Calculated properties

r2SCAN+U run on F6 Mg1 Mn1 Na2 in P21/c, #14 (remark: the magnetic order is undecided) finished: largest atomic magnetic moment = 4.25 μB, μ_0M = 0.49 T, min(E_non-FM) − E_FM = 0.0 meV per magnetic atom
r²SCAN run on Ca1 Ir1 Rh1 in P4122, #91, (210)-oriented surface finished: surface energy per unit area = 1.77 J/m²
r²SCAN run on Cu1 Li1 O1 in I4/mmm, #139, (110)-oriented surface finished: ionization energy = 3.86 eV
HSE run on ordered Mg0.5Zn0.5S in Pna21, #33 finished: phonon thermal conductivity along a at room temperature from the BTE with HSE06 force constants = 12.34 W m⁻¹ K⁻¹, bb component of the lattice thermal conductivity tensor at room temperature (BTE with HSE06 force constants) = 12.86 W m⁻¹ K⁻¹, phonon thermal conductivity along c at room temperature from Boltzmann transport calculations with the HSE06 hybrid functional = 13.43 W m⁻¹ K⁻¹, mean free path above which phonons carry half of the heat at room temperature (Boltzmann transport, HSE06) = 170.6 nm, direction-averaged LTC in the isotopically pure limit at room temperature (phonon BTE at the HSE06 level) = 13.32 W m⁻¹ K⁻¹, relative weight of the four-phonon channel in the scattering of phonons that carry heat, from HSE06-based Boltzmann transport at room temperature = 8.1 %
HSE run on CuSi2N3 in Imm2 finished: formation energy from the elements = -0.80 eV/atom
Boltzmann equation in r2SCAN run on Al2 Rh2 Ru2 Ti1 Zr1 in R-3m, #166 (remark: without scattering by electrons; metallic, and in good metals electrons carry most of the heat; the lattice part leaves out scattering by electrons, so may be too high) finished: κ_L anisotropy (max/min) at room temperature from the r²SCAN phonon BTE = 1.01, worst-direction phonon thermal conductivity k_ph at room temperature (Boltzmann transport, r2SCAN) = 18.75 W m⁻¹ K⁻¹, r2SCAN direction-averaged lattice thermal conductivity κ_L at room temperature = 18.8 W m⁻¹ K⁻¹
r2SCAN+rVV10 run on Po1 Te2 in P-3m1, #164 finished: density = 7.26 g/cc, cohesive energy = 2.50 eV/atom
strained cells' stresses (r2SCAN) run on Ag2 Au1 Te6 Y3 in P31m, #157, temperature: 900, bands: hse06, carriers: holes, doping: 19 finished: longitudinal elastic constant supplied to AMSET = 68 GPa
r²SCAN run on Nb6 Sb1 Si1 in F4132, #210 finished: net spin moment = 0.00 μB/atom
r²SCAN run on Al3 Te5 in P21, #4, (001)-oriented surface (remark: perhaps lowered by a distortion) finished: surface energy per unit area = 0.22 J/m²
r²SCAN run on Rb5SnP3 in Pnma finished: density = 3.21 g/cc, energy above the convex hull of competing phases = 14 meV/atom, cohesive energy = 2.35 eV/atom
r2SCANh run on ScMg3Al5C6 in P31m (remark: without LO-TO splitting) finished: top zone-centre optical mode = 716 1/cm
r²SCAN run on ordered Sr0.5Ca0.5O2 in C2/m, #12 finished: calculated minimum direct band gap = 3.63 eV
r²SCAN run on Au1 Cu1 Ga2 Te4 in I-4, #82 finished: cell volume per atom = 28.6 Å³/atom
optB86b-vdW run on Sb1 Te4 Y1 in P4/nmm, #129 finished: net spin moment = 0.00 μB/atom
Boltzmann equation in r2SCAN run on Sn1 Te3 Zr1 in Fddd, #70, temperature: 300 finished: Tr(κ_L)/3 at room temperature from DFT (r2SCAN) and the Boltzmann transport equation = 1.03 W m⁻¹ K⁻¹, worst-direction phonon thermal conductivity k_ph at room temperature (Boltzmann transport, r2SCAN) = 0.71 W m⁻¹ K⁻¹, κ_L anisotropy (max/min) at room temperature from the r²SCAN phonon BTE = 2.08, r2SCAN BTE mode-averaged phonon linewidth normalized by frequency at room temperature = 3.22 %, Wigner coherence term as a fraction of the total lattice thermal conductivity at room temperature (r2SCAN, Boltzmann transport) = 14.84 %